Compound  System  Method  Remark  Lattice constant a [angstrom]  Lattice parameter b [angstrom]  c-axis length [angstrom]
Y-doped polar orthorhombic ZrO2 (Pca2₁) with Y on 6.25% of cation sites and charge-compensating vacancies on 1.56% of O sites  (111) film, +1% biaxial strain, one Zr30Y2O63 SQS  r²SCAN+rVV10  not checked against measurements  5.298  5.097  5.131